hexagonal TaMn₆Al₃As₃ [P6̄m2] (-2.4% biaxial strain in the (0001) plane) was studied in PBEsol, where its near-Fermi-level density of states (DOS, window half-width ≈ 0.4 eV) equals 0.772 states/eV per atom, its electron spin polarization in an energy window around E_F equals 17.41 %, its largest on-site spin moment equals 1.818 Bohr magnetons, its energy difference ΔE with respect to the unstrained lattice equals 21.27 meV/atom and its average in-plane stress (σ_xx + σ_yy)/2 (tensile > 0) equals -10.50 GPa.
monoclinic CrTiCN [Cm] (+3.6% uniaxial strain along [010]) was studied in revPBE, where its near-Fermi-level density of states (DOS, window half-width ≈ 0.4 eV) equals 0.254 states/eV per atom and its largest on-site spin moment equals 1.941 Bohr magnetons.
Within LDA, orthorhombic Co₃Pd [Imm2] (no spin) is found to have a near-Fermi-level density of states (DOS, window half-width ≈ 0.4 eV) of 2.536 states/eV per atom.
Within r2SCAN, tetragonal TiNb₂N₃ [P4/mmm] is found to have a near-Fermi-level density of states (DOS, window half-width ≈ 0.4 eV) of 0.481 states/eV per atom.
Within r2SCAN, Ti3Mo3Al2C4 [P-3m1] (at 12 GPa) (remark: doubtful: the average over energy may be far from the value at the Fermi level itself, and can even change the other way) is found to have a near-Fermi-level density of states (DOS, window half-width ≈ 0.4 eV) of 0.408 states/eV per atom.
Within revTPSS, hexagonal ZrNi₆Si₆ [P6/mmm] is found to have a near-Fermi-level density of states (DOS, window half-width ≈ 0.4 eV) of 0.562 states/eV per atom.
Within r2SCAN, rhombohedral VNbC₂ [R3̄m] is found to have a near-Fermi-level density of states (DOS, window half-width ≈ 0.4 eV) of 0.431 states/eV per atom.
Within SCAN, hexagonal SbVSe₄ [P6̄m2] (no spin) is found to have a near-Fermi-level density of states (DOS, window half-width ≈ 0.4 eV) of 0.650 states/eV per atom.
Within PBEsol, orthorhombic FePtPd₆ [Cmcm] (on the lattice of FePtNi6) is found to have a near-Fermi-level density of states (DOS, window half-width ≈ 0.4 eV) of 0.995 states/eV per atom, an electron spin polarization in an energy window around E_F of -9.75 % and a largest on-site spin moment of 2.843 Bohr magnetons.
orthorhombic ordered HfS₁.₅Se₀.₅ [Imm2] (on the lattice of Mo2S3Se) was studied in optB88-vdW, where its near-Fermi-level density of states (DOS, window half-width ≈ 0.4 eV) equals 0.331 states/eV per atom.
trigonal Ti₂Te₃ [P3̄1c] was studied in LDA, where its near-Fermi-level density of states (DOS, window half-width ≈ 0.4 eV) equals 0.833 states/eV per atom.
monoclinic HfZr₂CN₂ [C2] was studied in LAK, where its near-Fermi-level density of states (DOS, window half-width ≈ 0.4 eV) equals 0.255 states/eV per atom.
monoclinic ordered CoGe₀.₂₅Si₀.₇₅ [P2₁] (at 2.5 GPa) was studied in LDA, where its near-Fermi-level density of states (DOS, window half-width ≈ 0.4 eV) equals 0.392 states/eV per atom.
Within PBE, monoclinic VReS₂Te₂ [Pm] (on the lattice of MoReS2Te2) is found to have a near-Fermi-level density of states (DOS, window half-width ≈ 0.4 eV) of 0.555 states/eV per atom.
rhombohedral FeNi₃S₈ [R3̄] was studied in WC, where its near-Fermi-level density of states (DOS, window half-width ≈ 0.4 eV) equals 0.689 states/eV per atom.
trigonal ZrTa₂C₃ [P3̄m1] (+2.4% biaxial strain in the (0001) plane) was studied in LAK, where its near-Fermi-level density of states (DOS, window half-width ≈ 0.4 eV) equals 0.259 states/eV per atom.
Within PBE, monoclinic ordered Zr₁.₅Ti₀.₅NbN₃ [Pm] is found to have a near-Fermi-level density of states (DOS, window half-width ≈ 0.4 eV) of 0.385 states/eV per atom.
Within PBE, SnPbSi4Ge6 [Pm] (-4.5% biaxial strain in the (010) plane) is found to have a near-Fermi-level density of states (DOS, window half-width ≈ 0.4 eV) of 0.082 states/eV per atom, an energy difference ΔE with respect to the unstrained lattice of 44.14 meV/atom and an average in-plane stress (σ_xx + σ_yy)/2 (tensile > 0) of -6.320 GPa.
tetragonal ordered Hf₀.₅Zr₀.₅N [P4mm] (-1% biaxial strain in the (001) plane) was studied in PBEsol, where its near-Fermi-level density of states (DOS, window half-width ≈ 0.4 eV) equals 0.298 states/eV per atom and its average in-plane stress (σ_xx + σ_yy)/2 (tensile > 0) equals -7.483 GPa.
Within LDA, hexagonal TaTi₂C₂Si [P6̄m2] (+1.6% uniaxial strain along [11-20], other dimensions held) is found to have a near-Fermi-level density of states (DOS, window half-width ≈ 0.4 eV) of 0.357 states/eV per atom, an energy difference ΔE with respect to the unstrained lattice of 2.608 meV/atom and a uniaxial normal stress (compression negative) of 5.412 GPa.
Within LDA, orthorhombic Al₂Nb [Fddd] is found to have a near-Fermi-level density of states (DOS, window half-width ≈ 0.4 eV) of 0.567 states/eV per atom.
hexagonal LuFe₆Ge₃Si₃ [P6̄m2] (spins ferromagnetic) was studied in PBEsol, where its near-Fermi-level density of states (DOS, window half-width ≈ 0.4 eV) equals 0.819 states/eV per atom, its electron spin polarization in an energy window around E_F equals -45.51 % and its largest on-site spin moment equals 1.174 Bohr magnetons.
Ba4Bi3 [I-43d] was studied in r²SCAN+rVV10 (remark: doubtful), where its near-Fermi-level density of states (DOS, window half-width ≈ 0.4 eV) equals 0.626 states/eV per atom.
Within r2SCAN, monoclinic VSn₃S₈ [P2/m] (-2.4% uniaxial strain along [010]) is found to have a near-Fermi-level density of states (DOS, window half-width ≈ 0.4 eV) of 0.253 states/eV per atom, an electron spin polarization in an energy window around E_F of 65.20 % and a largest on-site spin moment of 1.113 Bohr magnetons.
Within PBEsol, trigonal Al₃B₅N₈ [P3m1] is found to have a near-Fermi-level density of states (DOS, window half-width ≈ 0.4 eV) of 0.180 states/eV per atom.
Within PBEsol, tetragonal VSi₅C₆ [P4̄m2] (at 7.5 GPa) is found to have a near-Fermi-level density of states (DOS, window half-width ≈ 0.4 eV) of 0.186 states/eV per atom.
Ti3VSi8 [Amm2] (-2.4% biaxial strain in the (001) plane, other dimensions held) was studied in RPBE, where its near-Fermi-level density of states (DOS, window half-width ≈ 0.4 eV) equals 0.357 states/eV per atom.
Within PBE+D3(BJ), triclinic InSbTe₃ [P1̄] is found to have a near-Fermi-level density of states (DOS, window half-width ≈ 0.4 eV) of 0.286 states/eV per atom.
CrC [I4/mmm] (on the lattice of CrN) was studied in TPSS, where its near-Fermi-level density of states (DOS, window half-width ≈ 0.4 eV) equals 0.936 states/eV per atom and its largest on-site spin moment equals 1.135 Bohr magnetons.
Mg2CeCu9 [P63/mmc] was studied in revPBE (remark: doubtful), where its near-Fermi-level density of states (DOS, window half-width ≈ 0.4 eV) equals 0.873 states/eV per atom.
Ta3AlC2 [P63/mmc] (+1% biaxial strain in the (0001) plane) was studied in r2SCAN, where its near-Fermi-level density of states (DOS, window half-width ≈ 0.4 eV) equals 0.210 states/eV per atom.
Within PBEsol, tetragonal Co₄NiSn₁₀ [I4/mmm] is found to have a near-Fermi-level density of states (DOS, window half-width ≈ 0.4 eV) of 0.465 states/eV per atom.